DFT results

formula, space group, case, functional, remark, result
substitutional Si_Ti at the coincidence-site interface of C54-structure TiSi2(001) with TiN(111) terminated by N, -, "antisite coverage of one per 1.38 nm², surface unit cells matched 7:19, relative rotation 4.2°, -3.1% and -3.6% strain on TiN, a < b < c setting", RPBE, "the same calculation in r2SCAN missed its lab check; an idealized interface, with no sites tried inside the TiN; may depend strongly on the coverage; the fracture surfaces are metastable; the host has moments that may be an artifact; the conductor would break within itself first", negative of the Rice–Wang embrittling potency for an antisite atom on the TiSi2 fracture surface -2.00 eV
amorphous Ga-Zn oxide (Ga:Zn = 5:1), -, "Ga atom (with a share of the trapped electrons; neighbours O at 1.86, 1.93 and 1.93 Å; nearest metal Ga at 2.46 Å; 1.7 Å from the defect) at an O vacancy with one H 2.1 Å away (charge -1; as H on metal; the missing O was bonded to 3 Ga; the metals nearest to the vacant site are Ga at 1.5 Å, Ga at 1.7 Å, Ga at 2.5 Å, Ga at 3.5 Å and Zn at 3.5 Å)", HSE06 ΔSCF on r2SCAN geometries, "not checked against measurements; a learned potential made the glass; metals trap two of the electrons; without the cell's charged background, about 0.2 eV higher per unit of positive charge", "EB(Ga 2p) − ⟨EB(Ga 2p, defect-free film)⟩ -0.77 eV"
amorphous-phase Nb2O5, -, "reaction Nb-O + H2 → Nb-H + H-O of one molecule with one Nb-O bond, single typical site, bond length 1.86 Å, target Nb coordination: 6 O, leaving O coordination: 2 Nb, bond angle at O: 145°, molecule alongside but not yet reacted", r2SCAN+rVV10, a learned potential made the glass, attacked-Nb Bader charge 2.87 e; net atomic charge of the leaving O from Bader analysis -1.12 e; net Bader charge on the reacting molecule's attacking H 0.04 e; q_Bader(transferred H) -0.04 e
La on Si's site near the interface of SiO2 on Si0.75Ge0.25(001) strained to Si, -, "1.7 Å into the amorphous SiO2 from interface 1, at a site bonded to 4 O, Fermi level at the VBM of Si0.75Ge0.25, against double hcp La and Si", HISS, one site in one model; a hybrid's energy for a metal is a doubtful reference; not checked against measurements, ΔHf (q = -1) 0.71 eV
reaction SiHCl3* → SiHCl2* + Cl* on Ni-terminated δ-Ni2Si(100) (b < a < c) with 22.9 Ni per nm² preadsorbed, -, in-plane cell area 1.05 nm², RPBE//rev-vdW-DF2, the saddle is mainly another motion than the bond's breaking; it binds differently on the clean surface, "ETS(covered) − ETS(clean), both relative to the gas phase 0.72 eV"
"clean Si(001)-2×1, with its top layer of Sb", -, "neutral S atom on Si's site, 2.36 nm² cell", r2SCAN+rVV10, includes a rearrangement of the surface, "mean S–host bond length in the third atomic layer (between the dimer rows) 2.30 Å; average S–host bond length, third atomic layer, beneath a dimer row 2.28 Å"
NbAs, I41md, "free-standing 1.13 nm thick (112) film, 10 atomic layers, unlike faces with the top one Nb-terminated, with 3.2 H atoms/nm² adsorbed in an ordered layer on the top face", r2SCAN meta-GGA, "magnetic here, unlike the bulk, perhaps spuriously; functionals differ widely on its moments", largest local magnetic moment on any atom 0.74 Bohr magnetons; minimum local magnetic moment (negative if antiparallel to the largest) -0.03 Bohr magnetons; signed sum of atomic magnetic moments in the 21-atom cell 2.38 Bohr magnetons
tantalum nitride, Fm-3m, "suspended 0.59 nm diameter [110]-oriented nanowire, Ta4N4 per period, 8 atoms in total", r2SCAN meta-GGA, "magnetic here, unlike the bulk, perhaps spuriously", largest local magnetic moment on any atom 0.30 Bohr magnetons; minimum local magnetic moment (negative if antiparallel to the largest) -0.30 Bohr magnetons; signed sum of atomic magnetic moments in the 8-atom cell 0.00 Bohr magnetons
bare Mo(110) surface, -, "one impact of a neutral 50 eV Ar atom, impact at 55° to the surface normal on a slab at 0 K, incoming line at perpendicular distances of 1.26 and 1.00 Å from two uppermost Mo atoms, depth positive below the highest host atom and negative above", r2SCAN molecular dynamics, "one trajectory, not a mean", projectile KE after 78.8 fs 30.16 eV
AlOs, Pm-3m, "Co diffusion by exchange with a vacancy, Os-substitutional, in a pair with V_Os, rich limits at Δμi = 0 or zero vacancy formation energy, whichever is reached first, without other compounds", r2SCAN meta-GGA, this method missed its lab check; an upper bound; diffusion in real samples may be far faster, "activation energy of diffusion with equilibrium vacancies, Os-rich 4.18 eV; activation energy of diffusion with equilibrium vacancies, Al-rich 3.29 eV"
α-quartz germanium dioxide, P3121, "substitutional N impurity at the O site adjacent to a substitutional Y impurity at the Ge site, charge 0, spin 1, about C1 symmetry, nucleus: O with 2 Ge at 1.73 to 1.74 Å, 2.78 Å from the atom with the most spin", r2SCAN on HSE06 geometries, in a test radical the isotropic part was over 25% off the all-electron value, ¹⁷O Fermi contact term -4.92 MHz; anisotropic part b of the ¹⁷O hyperfine interaction (A∥ = a_iso + 2b) -1.48 MHz
"amorphous mixed oxide of indium, gallium and zinc in the atomic proportions 2:1:3", -, "O atom (bonded to 2 In and 2 Zn; 2.54 Å from the defect) at two interstitial H from a split H2 (charge 0; as one H on metal and a hydroxyl; the metals nearest to either H are Zn at 1.7 Å, Zn at 1.8 Å, Zn at 2.2 Å, In at 2.6 Å and In at 2.8 Å)", LAK on r2SCAN geometries, such values missed their lab check; a learned potential made the glass, ¹⁷O quadrupolar coupling constant C_Q 1.84 MHz